DFT results

With PBEsol+D3, we obtain for Al₂B₄P₅N [Cm] (remark: doubtful: it includes the strain energy of another functional's geometry) a ΔH_mix relative to Al₆P₅N (P31m) and B₆P₅N (P31m) of 76.69 meV/atom.